We ran PBE on the PdPtS2(1 0 0) surface (P2/m) (15.3 Å thick film) and found that its average distance from each atom to its closest neighbor is 2.312 Å, its slab thickness between the outermost nuclei is 13.60 Å and its separation of the closest pair of atoms is 2.265 Å.

When a 2D form of Sb2SeTe2 (R3m) (layer count 2) is calculated with PBE+D3(BJ), the cleavage energy is 0.51 J m-2.

We ran r²SCAN on a S-for-Te substitution (site 3 of 3) in a sheet of ordered Sb2Se1.5Te1.5 (1 in every 6 substituted) and found that its a-axis length is 4.130 Å, its lattice parameter b is 7.169 Å, its thickness t measured between outermost atomic centres is 7.250 Å, its mean dopant–neighbour distance over the 3 closest atoms is 2.684 Å and its areal strain based on area per atom is -1.410 %.

When a neutral vacant B site in GaBBi2 (P3m1) (relative to the pure elements, supercell of 36 atoms) is calculated with PET-OMat-S (machine-learned potential), the defect formation enthalpy ΔH_f is -2.00 eV.

We ran LDA on a neutral Sb self-interstitial in Ga2AlBSb4 (R3m) (supercell of 32 atoms) and found that its density of states N(E) averaged over approximately E_F ± 0.4 eV is 0.132 states/eV per atom.

We ran PBEsol+D3(BJ) on a 2D form of 2H beta-GaSe (layer number N = 1) and found that its E_form is -0.46 eV atom⁻¹.

When Sn3CGe2 (P3m1) is calculated with r²SCAN (remark: doubtful), the density of states N(E) averaged over approximately E_F ± 0.4 eV is 0.119 states/eV per atom.

We ran Stillinger-Weber (force field) on ordered HgSe0.375S0.125Te0.5 (P3m1) and found that its V/N is 30.4 Å³/atom.